Simulation summary

r2SCAN+rVV10 gives a 5-atom Fe cluster on hydroxylated monoclinic HfO2(-111), with 2.3 terminal OH and 2.3 bridging OH per nm² (lowest flat-lying form) (remark: the flat form isn't level) a shortest Fe-Fe internuclear distance in the cluster of 2.27 Å, a shortest bond length to surface O of 1.98 Å, a Bader charge transfer from the cluster to the support (positive when the cluster loses electrons) of 0.73 e, a Hirshfeld net spin population N↑ − N↓ of the cluster of 16.2 μB and an adhesion energy of the cluster to the support, without cluster relaxation energy (positive = attractive) of 5.30 eV.
r2SCAN+rVV10 predicts that Fe 2-mer on clean Ge(100) reconstructed p(2×2) with buckled dimers (lowest-energy structure found, surface reactions included) (remark: an atom lies within the surface; it reacts with the surface, and a lower structure may well be missing) has a shortest Fe-Fe internuclear distance in the cluster of 2.43 Å, a shortest bond length to surface Ge of 2.51 Å, a Bader charge transfer from the cluster to the support (positive when the cluster loses electrons) of 0.88 e, a Hirshfeld net spin population N↑ − N↓ of the cluster of 6.1 μB and an adhesion energy of the cluster to the support, without cluster relaxation energy (positive = attractive) of 5.91 eV.